{"formula": "Sn3Sr5", "sg": "Fmmm", "case": "Sb incorporated on the Sn sublattice (Sb_{Sn}) (8-fold site), 1 in 12", "xc": "HSE06", "remark": "doubtful", "total spin magnetic moment of the cell [μ_B]": 0.250, "largest atomic spin magnetic moment [μ_B]": 0.004}
{"formula": "MoWTi2Te8", "sg": "P-6m2", "xc": "HSE06", "density of electronic states g(E) within roughly 0.4 eV on either side of the Fermi level [states/eV per atom]": 0.149}
{"formula": "Zn5MgS5Se", "sg": "P3m1", "case": "neutral Zn on the Mg site (Zn_{Mg}), 48-atom cell, from the pure elements", "xc": "LDA", "remark": "doubtful: it includes the strain energy of another functional's geometry", "defect formation energy [eV]": 1.08}
{"formula": "In2Ni2Sr", "case": "(001) thin film, about 10 Å thick (on the ordered crystal's own axes)", "xc": "HISS+SOC", "theoretical energy gap [eV]": 0.00}
{"formula": "Ga2Ru2LaB", "sg": "P4/mmm", "case": "Cd incorporated on the Ga sublattice (Cd_{Ga}), 1 in 8", "xc": "HSE06", "energy of substitution [eV]": 1.43}
{"formula": "GaPtSi", "case": "(101) thin film, about 10 Å thick (on the ordered crystal's own axes), with Al for the outermost Ga", "xc": "r²SCAN", "workfunction [eV]": 4.68}
{"formula": "ZnMg4Se5", "sg": "R3m", "case": "(11-20) slab, 8.3 Å film", "xc": "LDA", "valence band maximum below the vacuum level [eV]": 6.25}
{"formula": "MgCu3Zn2", "sg": "P63/mmc", "case": "(10-10) surface, 3.6 Å film", "xc": "optPBE-vdW", "remark": "doubtful", "density of electronic states g(E) within roughly 0.2 eV on either side of the Fermi level [states/eV per atom]": 0.317}
{"formula": "PdAsO4", "sg": "I41md", "xc": "HSEsol", "theoretical energy gap [eV]": 0.00}
{"formula": "ReMoTaS6", "sg": "Cm", "case": "2D slab, 1 layer", "xc": "BEEF-vdW", "conduction band minimum below the vacuum level [eV]": 4.80}
{"formula": "InNi2Y", "sg": "R-3m", "case": "(11-20) slab, 6.6 Å film", "xc": "r²SCAN", "γ_surf [J m⁻²]": 1.48}
{"formula": "LaH2Cl", "sg": "R-3m", "case": "2D slab, 1 layer", "xc": "r2SCAN+D3(BJ)", "cleavage energy [J m⁻²]": 0.22}
{"formula": "Bi2Ba5O2", "sg": "P4/mmm", "case": "neutral missing O atom (v_{O}), 36-atom cell", "xc": "r²SCAN", "remark": "doubtful: the moment doesn't fit the electron count, so bands are partly filled on this k-mesh", "total spin magnetic moment of the cell [μ_B]": 0.623, "largest atomic spin magnetic moment [μ_B]": 0.029}
{"formula": "BiTeSe4", "sg": "P-1", "xc": "r2SCAN+D3(BJ)", "lowest optical phonon frequency at Γ (imaginary shown as negative) [cm-1]": 43.48}
{"formula": "Ni2VSi3", "sg": "R3m", "case": "neutral missing Ni atom (Va_{Ni}) (next to 5 Si and 3 V), 24-atom cell", "xc": "rev-vdW-DF2", "density of electronic states g(E) within roughly 0.4 eV on either side of the Fermi level [states/eV per atom]": 0.540}
{"formula": "Pd2Ba3Ge4", "sg": "C2/m", "case": "(110) slab, 11.9 Å film", "xc": "r²SCAN", "workfunction [eV]": 3.03}
{"formula": "AgBF4", "sg": "Cmcm", "case": "Br incorporated on the F sublattice (Br_{F}) (site 1 of 2), 1 in 24", "xc": "HSE06", "theoretical widest DOS gap near the Fermi level EF [eV]": 4.558, "theoretical ε(lowest unoccupied) − ε(highest occupied) [eV]": 4.558}
{"formula": "1T-VS2", "xc": "HSE06+D3(BJ)", "density of electronic states g(E) within roughly 0.4 eV on either side of the Fermi level [states/eV per atom]": 0.056, "electron spin polarization in an energy window around EF [%]": 42.55, "largest atomic spin magnetic moment [μ_B]": 1.137}
{"formula": "Ta2TiZrN4", "sg": "Pmm2", "case": "neutral Ta on the Ti site (Ta_{Ti}), 32-atom cell, from the pure elements", "xc": "HSE06", "remark": "doubtful: it includes the strain energy of another functional's geometry", "defect formation energy [eV]": 1.07}
{"formula": "AlInMg3O6", "sg": "R3m", "case": "neutral missing Mg atom (v_{Mg}) (site 3 of 3), 33-atom cell", "xc": "r²SCAN", "total spin magnetic moment of the cell [μ_B]": 2, "largest atomic spin magnetic moment [μ_B]": 0.466}
{"formula": "Y3RuAl3Sn2", "sg": "P-62m", "case": "(10-10) surface, 12.4 Å film", "xc": "HSE03", "density of electronic states g(E) within roughly 0.2 eV on either side of the Fermi level [states/eV per atom]": 0.338}
{"formula": "CuAuF6", "sg": "P21/c", "case": "(010) slab, 5.5 Å film", "xc": "GGA-PBEsol", "valence band maximum below the vacuum level [eV]": 8.61}
{"formula": "RhSr2", "sg": "Fm-3m", "case": "(311) slab, 10.9 Å film", "xc": "HSE06", "remark": "doubtful: it includes the strain energy of another functional's geometry", "γ_surf [J m⁻²]": 0.49}
{"formula": "Al9Mg5", "sg": "R-3m", "case": "Si incorporated on the Al sublattice (Si_{Al}) (site 1 of 3), 1 in 36", "xc": "r²SCAN", "unit-cell parameter a [angstrom]": 5.352, "c lattice constant [angstrom]": 32.08, "average bond length at the dopant site (6 nearest neighbors) [angstrom]": 2.675, "ΔV/V (per-atom volumes) [%]": -0.387}